According to r2SCAN meta-GGA, V3AlC2 in P63/mmc has a rate of change of the top mode's frequency with pressure of 2.7 cm-1/GPa, a Grueneisen coefficient of the highest-lying vibrational mode of 0.81, a lowest mode Grüneisen constant from 50 cm-1 upwards of 0.81 and a B0 of 210 GPa. At the r2SCAN meta-GGA level, MnCoRhGa in F-43m shows a rate of change of the top mode's frequency with pressure of 2.7 cm-1/GPa, a Grueneisen coefficient of the highest-lying vibrational mode of 1.80, a lowest mode Grüneisen constant from 50 cm-1 upwards of 1.8 and a B0 of 169 GPa. At the r²SCAN+rVV10 level, CsGd2Ag3Te5 in Cmcm shows a rate of change of the top mode's frequency with pressure of 3.6 cm-1/GPa, a Grueneisen coefficient of the highest-lying vibrational mode of 0.90, a lowest mode Grüneisen constant from 50 cm-1 upwards of 0.9 and a B0 of 38 GPa. At the r2SCAN meta-GGA level, Sc4AsTe3 in Cmmm shows a rate of change of the top mode's frequency with pressure of 4.2 cm-1/GPa, a Grueneisen coefficient of the highest-lying vibrational mode of 1.20, a lowest mode Grüneisen constant from 50 cm-1 upwards of 0.1 and a B0 of 70 GPa.